Computed values

According to r2SCAN meta-GGA, Zr2Mn2BeSn in Cmcm has a volumetric mass density of 6.71 g/cc, a decomposition energy ΔE_d (compound minus competing phases) of 113 meV atom⁻¹, a cohesive energy (E_coh) of 4.41 eV atom⁻¹ and a density of states at the Fermi energy of 0.51 per eV per atom.